Computed values

| crystal | theory | remark | result | measured |
|---|---|---|---|---|
| Ir (001) on a scheelite-structured CaWO4 (001) substrate | r²SCAN+rVV10 with HSE06 band edges | - | electron Schottky barrier 1.83 eV | - |
| cubic Ir (111)/orthorhombic Si2CN4 (100) stack | r²SCAN+rVV10 with HSE06 band edges | this method failed a lab check: a barrier's change between two metals on one substrate | electron Schottky barrier 3.51 eV; hole Schottky barrier 2.25 eV | - |
| Pd (111) on an orthorhombic perovskite-structured NaTaO3 (120) substrate | r²SCAN+rVV10 with HSE06 band edges | - | electron Schottky barrier 1.04 eV | - |
| ML antimonene contacted by Bi (01-12) | r²SCAN+rVV10 with HSE06 band edges | this method failed a lab check: a barrier's change between two contacts, against spectra | electron Schottky barrier 0.722 eV; hole Schottky barrier 0.747 eV | - |
| Ti0.6P0.4O2.2/GaN | r²SCAN with hybrid band edges | a learned potential made the glass; this method failed a lab check: barrier for electrons | ΔEc (insulator relative to the semiconductor) 1.39 eV | - |
| ML PtSe2 contacted by Cu (100) | r²SCAN+rVV10 with HSE06 band edges | this method failed a lab check: a barrier's change between two contacts, against spectra | electron Schottky barrier 0.934 eV; hole Schottky barrier 0.807 eV | - |
| face-centered cubic Au (111)/trigonal CaI2 (0001) stack | r²SCAN+rVV10 with HSE06 band edges | this method failed a lab check: a barrier's change between two metals on one substrate | electron Schottky barrier 1.87 eV; hole Schottky barrier 2.41 eV | - |
| W (110) on a fluorite-structured CaF2 (110) substrate | r²SCAN+rVV10 with HSE06 band edges | - | electron Schottky barrier 3.44 eV | - |
| MgZrO3/4H-SiC | r²SCAN with hybrid band edges | a learned potential made the glass; this method failed a lab check: barrier for electrons | ΔEc (insulator relative to the semiconductor) 0.453 eV | - |
| Ta(110) on CaTiO3(100) (orthorhombic perovskite structure) | r²SCAN+rVV10 with HSE06 band edges | - | electron Schottky barrier 0.0157 eV | - |
| La0.8P0.2O1.7/GaN | r²SCAN with hybrid band edges | a learned potential made the glass; this method failed a lab check: barrier for electrons | ΔEc (insulator relative to the semiconductor) 2.30 eV | - |
| CdS (0001) contacted by Ta | r²SCAN with HSE06 band edges | this method failed a lab check: a barrier's change between two contacts on one III–V crystal; this method failed a lab check: a barrier's change between two nitrides or other such compounds on Si or Ge | electron Schottky barrier 0.0201 eV; hole Schottky barrier 2.14 eV | - |
| face-centered cubic Al (111)/monoclinic HfO2 (10-1) stack, coincidence cell 2 | r²SCAN+rVV10 with HSE06 band edges | this method failed a lab check: a barrier's change between two metals on one substrate | electron Schottky barrier 1.48 eV; hole Schottky barrier 4.18 eV | Al on HfO2: Schottky barrier for electrons 2.3 eV (film, zero-field, Al/HfO2/SiO2/Si stack, internal photoemission) |
| monolayer WSe2 on Mg(0001) | r²SCAN+rVV10 with HSE06 band edges | this method failed a lab check: a barrier's change between two contacts, against spectra | electron Schottky barrier 0.635 eV; hole Schottky barrier 1.11 eV | - |
| orthorhombic ScGe2 (010)/cubic ZnS (100) stack | r²SCAN+rVV10 with HSE06 band edges | this method failed a lab check: a barrier's change between two metals on one substrate | electron Schottky barrier 0.947 eV; hole Schottky barrier 2.46 eV | - |
| rhombohedral Bi (0001)/cubic HgF2 (111) stack | r²SCAN+rVV10 with HSE06 band edges | this method failed a lab check: a barrier's change between two metals on one substrate | electron Schottky barrier -0.202 eV; hole Schottky barrier 2.69 eV | - |